compound  space group  system  theory  remark  result
carbon (C)  Fd3̄m, #227  substitutional As on the C site at the (111) intrinsic stacking fault, charge 0, with its carrier, as in a heavily doped crystal  r2SCAN (VASP)  not checked against measurements  segregation energy at the site closest to the fault plane (negative = bound) -0.253 eV
substitutional C atom in the top layer of Ti(0001)  -  C relaxes off the site  BEEF-vdW on rescaled rev-vdW-DF2 geometries  the same calculation in rev-vdW-DF2 missed its lab check on pure metals; magnetic, but relaxed without spin; reference state: metastable, as a structure with a displaced host atom lies over 1 eV lower  segregation energy ΔE_seg referenced to a like site 4.5 Å beneath the surface (negative values favour this site) -1.59 eV